Computed values

rVV10 predicts that BrLuPSn (R3m) (-0.75% uniaxial strain along [0001]) has a near-Fermi-level density of states (DOS, window half-width ≈ 0.2 eV) of 0.609 states/eV per atom, an average Fermi velocity of 2.415 10⁵ m/s, a total energy per atom referenced to zero strain of 0.171 meV per atom and a uniaxial stress σ (positive in tension) of -0.267 GPa. PBE predicts that hexagonal-diamond Ge (P6$_3$/mmc) has an incompressibility of 60 GPa. Experiment gives Ge (diamond, Fd-3m) a bulk modulus of 75 GPa (300 K). BLYP+D4 predicts that cubic AlLaO$_3$ (Pm-3m) (+1.5% biaxial strain in the (001) plane) has a total energy per atom referenced to zero strain of 5.363 meV per atom and a mean in-plane stress σ$_∥$ (positive = tensile) of 5.086 GPa. PBEsol predicts that NiSiW (Amm2) (at 3 GPa) has a longest Ni bond length in the first coordination shell of 2.753 Å and a dilatation ΔV/V of -1.071 %.